| compound | symmetry | case | theory | remark | result |
|---|---|---|---|---|---|
| SrBi2S6 | P-31m | +2% uniaxial strain along [1-100] | DFT-PBEsol | - | volume 27.2 Å³ per atom |
| Ti3AuN | Pm-3m | +1% biaxial strain in the (001) plane | r2SCAN+D3(BJ)-ATM | - | theoretical band gap 0.00 eV |
| sodium gallium sulfide NaGaS2 | I4/mcm | - | DFT-r2SCAN | doubtful | electron effective mass 0.26 electron masses |
| sodium silver antimonide Na2AgSb | Cmcm | - | rev-vdW-DF2 | doubtful: it includes the strain energy of another functional's geometry | formation energy -0.32 eV per atom |
| YIr intermetallic | P6_3/mmc | - | HSE03 | doubtful: it relaxed to a cell whose proportions differ from the given one's by over 8% | theoretical band gap 0.00 eV |
| B2S3 | Cmc2_1 | +1% [100] uniaxial strain | DFT-PBEsol | - | static dielectric constant 8.6 |
| ZnSn2O2Cl2 | C2/m | - | rVV10 | - | electron effective mass 0.44 electron masses |
| La2AuAg3 intermetallic | Pmm2 | 4 GPa | DFT-PBEsol | without LO-TO splitting | highest zone-center phonon 175 cm⁻¹ |